Computed values

compound	symmetry	case	functional	remark	result
Zn2PdNb(110) slab	P4/mmm, tetragonal	4.1 Å thick	r²SCAN	doubtful	density of states within about 0.2 eV of the Fermi level 0.626 states/eV per atom
Y4ZnC2Bi(11-20) slab	P-6m2, hexagonal	9.1 Å thick	PBEsol	-	density of states within about 0.2 eV of the Fermi level 0.421 states/eV per atom
AuPd2Ba(10-10) slab	R-3m, rhombohedral	4.0 Å thick	r²SCAN	-	density of states within about 0.2 eV of the Fermi level 0.423 states/eV per atom
CoRh2	-	(0001) film, thickness ≈ 13 Å, indexed as {111} in the underlying cubic cell, Ru substituted for the outermost Rh	r²SCAN	-	density of states within about 0.2 eV of the Fermi level 1.161 states/eV per atom; spin polarisation near the Fermi level -16.82 %; largest spin moment on one atom 2.035 μB
PdTeI(001) slab	P42/mmc, tetragonal	5.6 Å thick	HSE06	-	density of states within about 0.2 eV of the Fermi level 0.571 states/eV per atom
Pd3Co(100) slab	I4/mmm, tetragonal	3.8 Å thick	r²SCAN	-	density of states within about 0.2 eV of the Fermi level 1.040 states/eV per atom; spin polarisation near the Fermi level -67.51 %; largest spin moment on one atom 2.364 μB
GaCuAu4(010) slab	Cmmm, orthorhombic	10.9 Å thick	r2SCAN+rVV10	-	density of states within about 0.2 eV of the Fermi level 0.315 states/eV per atom
Zr4GeSi	P4/mcc	(101) surface, 6.2 Å film	r²SCAN	-	density of states within about 0.2 eV of the Fermi level 0.876 states/eV per atom
MoTa2(110) slab	I4/mmm, tetragonal	6.8 Å thick	rMS-RPBEl	-	density of states within about 0.2 eV of the Fermi level 1.035 states/eV per atom
Al4YMg	-	(100) film, ~9 Å thick ({11-20} of the parent hexagonal lattice), outermost Mg replaced by Zn	PBEsol	doubtful	density of states within about 0.2 eV of the Fermi level 0.449 states/eV per atom
AlZn7(100) slab	I4/mmm, tetragonal	3.9 Å thick	r2SCAN+D3(BJ)	-	density of states within about 0.2 eV of the Fermi level 0.477 states/eV per atom
Mo3WNb	I4mm, tetragonal	-	vdW-DF2	-	density of states within about 0.2 eV of the Fermi level 0.518 states/eV per atom
Zr6C2N(001) slab	P42/mnm, tetragonal	10.0 Å thick	r²SCAN	-	density of states within about 0.2 eV of the Fermi level 0.739 states/eV per atom
NiW2P3(100) slab	C2/m, monoclinic	18.2 Å thick	PBEsol	-	density of states within about 0.2 eV of the Fermi level 0.510 states/eV per atom
ZrTiAs	I4/mmm	-	HSE06	-	density of states within about 0.2 eV of the Fermi level 0.408 states/eV per atom
Y2PtSi	-	(001) film, about 7 Å thick (on the ordered crystal's own axes)	BLYP	doubtful	density of states within about 0.2 eV of the Fermi level 0.393 states/eV per atom
RhMoTi3(001) slab	Cmcm, orthorhombic	4.4 Å thick	HSE12s	-	density of states within about 0.2 eV of the Fermi level 0.681 states/eV per atom
Zr3N2	R3m	-	r²SCAN	-	density of states within about 0.2 eV of the Fermi level 0.706 states/eV per atom
Mo2Ru3Ni	P-6m2	(11-20) surface, 4.1 Å film	LDA	-	density of states within about 0.2 eV of the Fermi level 1.179 states/eV per atom; largest spin moment on one atom 0.002 μB
Sr2CuSi	R3m	(11-20) surface, 4.2 Å film	HSE06	-	density of states within about 0.2 eV of the Fermi level 0.500 states/eV per atom
Sc3HfC2S2	P3m1	(11-20) surface, 5.1 Å film	HISS	doubtful	density of states within about 0.2 eV of the Fermi level 0.303 states/eV per atom
AuPd4Nb5	P4/mmm, tetragonal	-	HISS	-	density of states within about 0.2 eV of the Fermi level 0.617 states/eV per atom
AgRuScY	P4mm, tetragonal	-	HSE12s+SOC	-	density of states within about 0.2 eV of the Fermi level 0.423 states/eV per atom
ZnNiYSi2	I-4m2, tetragonal	-	HSE06	-	density of states within about 0.2 eV of the Fermi level 0.172 states/eV per atom
GaNb4Ge(101) slab	P4/mcc, tetragonal	4.0 Å thick	HSE06	-	density of states within about 0.2 eV of the Fermi level 0.669 states/eV per atom
NiEu2BaO5(100) slab	Immm, orthorhombic	5.7 Å thick	r²SCAN	-	density of states within about 0.2 eV of the Fermi level 0.417 states/eV per atom; spin polarisation near the Fermi level 100 %; largest spin moment on one atom 6.230 μB
MoNb(311) slab	Fd-3m, cubic	7.7 Å thick	optPBE-vdW	-	density of states within about 0.2 eV of the Fermi level 1.020 states/eV per atom
Sn2Rh(101) slab	I4/mcm, tetragonal	6.4 Å thick	LDA	-	density of states within about 0.2 eV of the Fermi level 0.494 states/eV per atom
Cu2RhFe(100) slab	I-4m2, tetragonal	7.3 Å thick	PBEsol	-	density of states within about 0.2 eV of the Fermi level 0.862 states/eV per atom; spin polarisation near the Fermi level -40.60 %; largest spin moment on one atom 3.122 μB
V3SiC(001) slab	Pnma, orthorhombic	16.7 Å thick	rev-vdW-DF2	-	density of states within about 0.2 eV of the Fermi level 0.751 states/eV per atom
Al6Cu3Ir	-	(11-20) film, ca. 8 Å thick	LDA	-	density of states within about 0.2 eV of the Fermi level 0.266 states/eV per atom
Ba2Sr2Ca3	P-1	-	r²SCAN	-	density of states within about 0.2 eV of the Fermi level 1.251 states/eV per atom